Computed values

Q: What does PBEsol on HSE06 geometries give for Li on Ga's site next to S on N's site in wurtzite GaN (space group P63mc) (charge 0, spin 1/2, about Cs symmetry, nucleus: Ga with 4 N at 1.94 to 1.95 Å, 3.52 Å from the atom with the most spin)?
A: The ⁶⁹Ga quadrupolar coupling constant C$_{Q}$ is 1.83 MHz and the atomic spin population (Voronoi partitioning) is -0.001 electrons.